DFT results

Task: estimate the optB88-vdW//rev-vdW-DF2 result for the reaction SiHCl* → SiCl* + H* on Si-terminated tetragonal MoSi2(112) (remark: not checked against measurements; the surface itself rearranges).
Answer: reaction energy at infinite separation of the adsorbed species -0.06 eV